DFT results

1. an adlayer of CHC on Si-terminated C54-TiSi2(111), 1.36 nm² cell: RPBE//rev-vdW-DF2 (remark: not checked against measurements) average formation energy per adsorbate at a coverage of 0.7 nm⁻², relative to gas-phase CH4 and H2 3.68 eV, average formation energy per adsorbate at a coverage of 2.9 nm⁻², relative to gas-phase CH4 and H2 3.67 eV